Computed values

Within r2SCAN+rVV10, α-quartz SiO$_{2}$(0001) with 9.7 OH per nm² before adsorption, all in geminal Si(OH)2 pairs, after taking up 2.8 HF per nm² (A = 1.44 nm² per surface cell) (remark: from a provisional projection) is found to have a mean ICOHP per F-Si bond, added F with 1 Si neighbors of -8.97 eV and a mean BO(F–Si) by ICOBI, added F bonded to 1 Si of 0.66.
An O atom (bonded to 2 In and 1 Ga; 3.39 Å from the defect) at an O vacancy holding one H (charge -1; as H on metal; the missing O was bonded to 1 In, 1 Ga and 1 Zn; nearest metals Ga at 1.9 Å, Zn at 1.9 Å, In at 2.2 Å, In at 3.5 Å and Ga at 3.5 Å) in a-InGaZnO (In:Ga:Zn = 2:1:2) was studied in HSE06 on r2SCAN geometries (remark: such values missed their lab check; a learned potential made the glass; it may ionize in a larger cell; metals trap two of the electrons, and in HSE06 such forms are almost never as stable as charge +1), where its oxygen-17 quadrupolar coupling C_Q equals 5.81 MHz.